Sn adatom on Cu(110) | transition-state theory on RPBE with r2SCAN+rVV10's prefactor (remark: the same calculation in r2SCAN+rVV10 missed its lab check on barriers) | Γ<sub>hop</sub> per path in the easiest direction at 25 °C 2.4e+08 s⁻¹ | Γ<sub>hop</sub> per path in the easiest direction at 100 °C 1.4e+09 s⁻¹ | Γ<sub>hop</sub> per path in the easiest direction at 250 °C 1.1e+10 s⁻¹ | Γ<sub>hop</sub> per path in the easiest direction at 400 °C 3.3e+10 s⁻¹
Ru_n (n = 6) on an α-cristobalite SiO<sub>2</sub>(101) slab carrying 4.9 surface NH<sub>2</sub> groups/nm², most stable structure located, not reacted with the substrate | PBEsol (remark: the same calculation in r2SCAN+rVV10 missed its lab check; may include a change of the surface itself; an atom lies within the surface; includes the cost of raising sunken adatoms to the surface; includes a change of depth between the clusters; a cluster reacted with the surface in this method; the flat form may be barely stable, or a saddle; the surface is metastable, as it has a lower form; the flat form isn't level) | dissociation energy for loss of one atom as an isolated adatom 1.99 eV
amorphous In-Ga-Zn-O (In:Ga:Zn = 1:4:1), O atom (bonded to 3 Ga at 1.83 to 1.90 Å), defect-free quenched configuration #5 | HSE06 on r2SCAN geometries (remark: such values missed their lab check; a learned potential made the glass) | nuclear quadrupole coupling constant C_Q of ¹⁷O 5.85 MHz
Ru(acac)3* → Ru(acac)2* + acac* step on ruthenium (0001) bearing 5.7 adsorbed CO per nm², 1.59 nm² cell, acac: acetylacetonate | harmonic transition-state theory on rev-vdW-DF2 (remark: this method missed its lab check on clean surfaces' barriers; the path may rise further; any barrier to entering the layer is left out; only an estimate, as no saddle converged; may be too fast, as any rise to the separated fragments isn't counted) | log10 of the reactive sticking coefficient at 300 °C, neglecting site blocking by the layer 0.0
O-site N with added H close to the a-Al<sub>2</sub>O<sub>3</sub>/a-InGaZnO<sub>4</sub> interface, z = 2.7 Å into amorphous Al<sub>2</sub>O<sub>3</sub>, with z = 0 at interface 1 | r2SCAN (remark: one site in one model; shallow levels aren't counted; the passivant doesn't stay bonded at the defect; includes a wider rearrangement of the stack; a more oxidized form may be more stable; its depth differs with its charge) | stable charge state at the a-InGaZnO<sub>4</sub> VBM 6 e | stable defect charge for the Fermi level at the bottom of the conduction band of amorphous InGaZnO<sub>4</sub> 0.00 e
RhH(PF<sub>3</sub>)<sub>4</sub>(ads) on H-precovered Rh(111) with an H areal density of 7.6 × 10^14 cm⁻², surface cell area 1.57 nm² | RPBE//rev-vdW-DF2 (remark: the same calculation in rev-vdW-DF2 missed its lab check on clean surfaces) | adsorption energy E<sub>ads</sub> (negative = bound) 1.19 eV
bare monoclinic-phase ZrO<sub>2</sub> (-111) substrate, N atom (bonded to 2 C and Zr, and to Zr of the surface; one of 2 alike) of intact adsorbed Zr(NMe2)4, at a coverage of 0.75/nm² | PBEsol ΔSCF on r2SCAN+rVV10 geometries (remark: not checked against measurements; at best metastable, as a reacted form is lower) | N 1s XPS chemical shift referenced to nitrogen bonded to 2 C and Zr in gaseous tetrakis(dimethylamido)zirconium(IV) -0.21 eV
the gas-phase protolysis Mo((CH3)3CN)2(N(CH3)2)2 + N2H4 → Mo((CH3)3CN)2(N(CH3)2)(NH2NH) + HN(CH3)2 | ωB97X-D3(BJ) | length of the reacting Mo–N bond in the first reactant 1.96 Å | Mo–N Mayer bond order in the first reactant (reacting bond) 0.81 | Mo partial charge in the first reactant (Hirshfeld scheme) 0.76 e | H–N interatomic distance for the bond undergoing reaction in the second reactant 1.02 Å | H–N Mayer bond order in the second reactant (reacting bond) 0.99